Formula  Symmetry  System  Method  Remark  Result
H/Si(001)-(2×1), H-covered everywhere but the reaction site  -  reaction Ge2H6(g) → GeH3* + GeH3* (dissociative adsorption; GeH3 goes to the Si atom and GeH3 to the P atom) at the two atoms of one dimer (bare Si and bare P), 2.36 nm² simulation cell  r2SCAN+rVV10  not checked against measurements  adsorption energy before reaction (negative if bound) -0.41 eV; reaction energy (from the separated reactants to the product) -0.79 eV
first transition state in the aqueous oxidation of the Si-H bond of Si(SiH3)(SnH3)(OH)-H (a cluster model of SiGeSn) by peracetic acid  -  3 further explicit waters, etchant at 1 mol/L, multistep oxidation; at this point: Si-O forms and 2 H transfers  ωB97M-V/SMD//B3LYP-D4  -  Si-H Wiberg bond order (bond to the leaving group) 0.88; intrinsic atomic orbital charge on the central Si 0.66 e; intrinsic atomic orbital charge on the leaving H -0.16 e; Si-O Wiberg bond order (forming bond) 0.34
Mo(CO)(NO) adsorbed on the Mo (111) facet  -  -  rev-vdW-DF2  some starts fell apart, so it may be short-lived  Mo-N bond length within the adsorbate 2.13 Å; Mo-O bond length within the adsorbate 2.00 Å; N-O bond length within the adsorbate 1.40 Å
amorphous oxide with a metal composition of In:Ga:Zn = 2:3:1  -  O atom (bonded to 2 Ga and 1 Zn; 3.07 Å from the defect) (the higher in coupling of 2 such) at an O vacancy holding one H (charge +1; as H on metal; the missing O was bonded to 1 In and 2 Ga; nearest metals Ga at 1.8 Å, In at 2.2 Å, Ga at 2.9 Å, Ga at 3.4 Å and Ga at 3.6 Å)  LAK on r2SCAN geometries  such values missed their lab check; a learned potential made the glass; includes a lasting rearrangement of the glass  quadrupole coupling C_Q of ¹⁷O 5.43 MHz
TiO2 in the anatase structure  -  (112) epilayer with +0.5% biaxial strain, sp. gr. C2/c  DD-PBE0 on r2SCAN+rVV10 geometries  not checked against measurements  theoretical band gap 3.49 eV
L12 Ni3Si(111) with a flat, clean surface  -  1×1 lateral periodicity  PBEsol + Boltzmann transport  the same calculation in r2SCAN missed its lab check on pure metals  diffuseness 1 - p of electron scattering (share of drift momentum lost, 0 if specular) 0.615; added resistivity times thickness per surface of a thick film 34.27 μΩ cm nm; diffuseness 1 - p of electron scattering (share of drift momentum lost, 0 if specular) (before relaxation) 0.619; added resistivity times thickness per surface of a thick film (if it were fully diffuse) 55.69 μΩ cm nm
Cu (111), bare  -  reaction Hf(NEtMe)4 → Hf(NEtMe)3* + NEtMe* (Hf(NEtMe)4 = tetrakis(ethylmethylamido)hafnium) at a full inhibitor layer of ethanol (bound by EtOH → C2H5O* + ½ H2; 4.7 per nm²), less one molecule per cell,, 1.48 nm² periodic slab model  optB88-vdW//r2SCAN+rVV10  not checked against measurements; a product has no bond to the surface, and might desorb; includes a rearrangement of the surface; the inhibitors move aside, over an unknown barrier  reaction energy (from the separated reactants to the adsorbed products) -1.46 eV
θ-aluminum(III) oxide  C2/m  aluminum–oxygen divacancy (VAl–VO), charge +2, spin 3/2, on the Al site with 4 O at a mean 1.77 Å and the O site with 3 Al at a mean 1.83 Å, about Cs symmetry, nucleus: Al with 4 O at 1.75 to 1.80 Å, 3.39 Å from the atom with the most spin, mean of 2 alike  HSE06 hybrid DFT  the ground state is unsure  quadrupole coupling eQVzz/h of ²⁷Al -8.50 MHz; field-gradient asymmetry η 0.39; net spin on the atom (in its Voronoi cell) -0.003 electrons; net s spin on the atom (in its PAW sphere) -0.002 electrons; net p spin on the atom (in its PAW sphere) -0.003 electrons; net d spin on the atom (in its PAW sphere) 0.001 electrons
surface reaction Al(CH3)3I* + Cu* → Al(CH3)2I* + Cu(CH3)* on the Al-terminated (001) surface of θ-CuAl2  -  -  harmonic transition-state theory on RPBE//rev-vdW-DF2  the surface itself rearranges; only an estimate, as no saddle converged  log10 of the forward rate constant in s⁻¹ (200 °C, per site at unit coverages) 3.3; log10 of the forward rate constant in s⁻¹ (300 °C, per site at unit coverages) 5.0; log10 of the forward rate constant in s⁻¹ (400 °C, per site at unit coverages) 6.3
gaseous NiCp(allyl)  -  name: (allyl)(cyclopentadienyl)nickel  ωB97M-V//ωB97X-D3(BJ)  -  Ni 3d share of the orbital emptied by vertical ionization 61 %; C 2p share of the orbital emptied by vertical ionization 35 %; root-mean-square radius of the orbital emptied by vertical ionization 1.5 Å
wurtzite aluminium nitride  P63mc  gold interstitial (Au_i), Δμ_i = 0 for all elements, relative to the elemental phases  HSE06 hybrid DFT  a lower state may be missing; not checked against measurements  formation energy with Fermi level in mid gap 8.35 eV; most stable charge with Fermi level in mid gap 1 e; formation energy with Fermi level at valence band top (charge +2) 5.36 eV; formation energy with Fermi level at valence band top (charge +1) 5.55 eV; formation energy with Fermi level at valence band top (charge -1) 14.06 eV
gas-phase reaction SiH3N(C(CH3)(NCH3))(CH3) → SiH3NC(CH3)(NCH3) + CH3  -  -  r2SCAN+rVV10//PBE0-D3(BJ)  not checked against measurements; a species has a lower, rearranged form  reaction enthalpy at 298 K 310.6 kJ/mol
scission of PtCl2(CO)* into PtCl(CO)* and Cl* on the (011) face of PtSi terminated by Si (axes b < a < c)  -  -  rev-vdW-DF2  the saddle is mainly another motion than the bond's breaking; further bonds break past the saddle  Pt-Cl distance in the transition state (breaking bond) 2.54 Å; magnitude of the transition state's imaginary frequency (rigid slab) 18 cm-1; net Bader charge on the adsorbate in the transition state -1.01 e; zero-point correction to the forward barrier -0.01 eV
the reaction cyclo[C(C(C)(CH2))CCC(CH3)(O)CHCH]* + O* → cyclo[C(C(C)(CH))CCC(CH3)(O)CHCH]* + OH* on Ru(10-11)  -  -  r2SCAN+rVV10//rev-vdW-DF2  the same calculation in rev-vdW-DF2 missed its lab check  activation barrier from the separately adsorbed reactants 1.87 eV
an isolated pair of neutral Ne and Zr atoms  -  lowest electronic state found, relative to the separate atoms  scalar-relativistic r2SCAN  not checked against measurements  interaction energy (0.2 Å apart) 7645.8 eV; interaction energy (0.25 Å apart) 4785.9 eV; interaction energy (0.3 Å apart) 3126.8 eV; interaction energy (0.35 Å apart) 2129.7 eV; interaction energy (0.4 Å apart) 1509.5 eV; interaction energy (0.45 Å apart) 1106.9 eV
P→Al substitution (P in place of Al) at the Σ3 (112)[1-10] symmetric tilt GB in CsCl-structure RuAl  -  one solute per 0.87 nm² of boundary area  DFT (PBEsol)  not checked against measurements  segregation energy from a substitutional site in bulk RuAl (negative if bound) (most stable site) 0.06 eV
amorphous oxide with a metal composition of In:Ga:Zn = 3:1:1  -  O atom (bonded to 4 In; 3.78 Å from the defect) at interstitial H (charge -1; as H on metal; nearest metals In at 1.8 Å, Zn at 1.9 Å, Ga at 2.7 Å, In at 2.9 Å and In at 3.3 Å)  r2SCAN meta-GGA  such values missed their lab check; a learned potential made the glass; usually not the lowest form at this charge  quadrupole coupling C_Q of ¹⁷O -1.69 MHz; field-gradient asymmetry η 0.84
4H-carborundum  -  phosphorus-carbon pair (P_Si–C_i), 4H polytype, charge 0, Cs symmetry, local vibrational mode: the 3rd highest of 4, mostly of atoms other than the defect's C and P, in a phonon gap  r2SCAN meta-GGA  -  share of the mode's kinetic energy (on a nearby C, the highest in share of 3 such) 0.21; share of the mode's kinetic energy (on a nearby C, the 2nd highest in share of 3 such) 0.19; share of the mode's kinetic energy (on a C 1.40 Å from the defect's C) 0.15; share of the mode's kinetic energy (on a nearby C, the 3rd highest in share of 3 such) 0.06; share of the mode's kinetic energy (on a Si 1.99 Å from the defect's C) 0.05; share of the mode's kinetic energy (on a Si 2.24 Å from the defect's C) 0.05
solid Zn2(C10H24N3O)2(Me)2 (C10H24N3O has SMILES CN(C)CC([O-])(CN(C)C)CN(C)C)  -  P21/c molecular crystal with 2 formula units in the primitive unit cell  rev-vdW-DF2  this method missed its lab check on differences between like compounds; melting and decomposition are ignored; this method overstates metal-organics' vapor pressures, on average over tenfold; this functional's sublimation energies depend on the pseudopotentials  log10 of the vapor pressure in Pa (25 °C) -6.5; log10 of the vapor pressure in Pa (125 °C) -0.3; log10 of the vapor pressure in Pa (175 °C) 1.8; log10 of the vapor pressure in Pa (225 °C) 3.4; sublimation temperature at a vapor pressure of 1 Torr 458 K
vacancy-compensated Ca-doped Pca2₁ Hf0.5Zr0.5O2, Ca on 3.12% of cation sites and vacancies on 1.56% of O sites  -  (111) thin film under -3% epitaxial strain, equal biaxial, one Zr16Hf15CaO63 SQS supercell, single-domain, Cartesian 1 along the longest lattice vector of the polar cell, 3 along +P with fluorite as the zero of polarization  r2SCAN+rVV10  not checked against measurements  piezoelectric constant e33 -2.44 C/m²; piezoelectric constant e31 -0.83 C/m²; piezoelectric constant e32 -2.09 C/m²; piezoelectric constant e15 -0.06 C/m²; piezoelectric constant e24 0.74 C/m²
monoclinic hafnium(IV) oxide  P21/c  vacancy-hydrogen pair (Vac_Hf–H_i), charge -3, atom: O with 3 Hf at 2.03 to 2.15 Å, 2.4 Å from the defect  HSE06 ΔSCF on r2SCAN geometries  such values missed their lab check  core-level O 1s binding-energy shift (relative to the same site in the perfect crystal) -1.43 eV; core-level O 1s binding-energy shift (relative to the mean over O's sites in the perfect crystal) -1.17 eV
a-InGaZnO4 (cooling rate 270 K/ps)  -  O atom (bonded to 3 In; 3.34 Å from the defect) at an O vacancy (charge 0; the missing O was bonded to 3 In and 1 Ga; nearest metals In at 1.5 Å, In at 2.1 Å, In at 2.4 Å, Ga at 2.8 Å and In at 3.7 Å)  r2SCAN meta-GGA  such values missed their lab check; a learned potential made the glass  quadrupole coupling C_Q of ¹⁷O 4.40 MHz; field-gradient asymmetry η 0.36
hydroxylated monoclinic ZrO2(-111) with 4.5 bridging OH nm⁻²  -  reaction O-H* + Hf(NMe2)4 → O-Hf(NMe2)3* + HNMe2 (Hf(NMe2)4 = tetrakis(dimethylamido)hafnium) at a full inhibitor layer of ethanol (bound by EtOH + OH* → C2H5O* + H2O; 4.5 per nm²), less one molecule per cell,, 1.33 nm² periodic slab model  optB88-vdW//r2SCAN+rVV10  not checked against measurements  transition-state energy (relative to the separated reactants) -1.07 eV; activation barrier (from the adsorbed state) 0.12 eV; shift of the transition-state energy by the inhibitor (inhibited less uninhibited surface, each at its best site) 1.15 eV; reaction energy (from the separated reactants to the adsorbed products) -2.14 eV; reaction energy (from the separated reactants to the separated products) -1.37 eV
amorphous SiO2 of low density  -  one Kr atom, at one cell's bottleneck, in a ring of 9 Si and 9 O atoms, centred 2.58 Å from the nearest atom of the undisturbed glass, closest contact Kr to O 2.88 Å  PBE0-D3(BJ) on r2SCAN+rVV10 geometries  not checked against measurements; the glass is a bond-switching model  barrier to permeation (highest point of the easiest path through the glass, relative to the free gas) 0.19 eV; barrier to diffusion (highest point of the easiest path through the glass, relative to the lowest site) 0.48 eV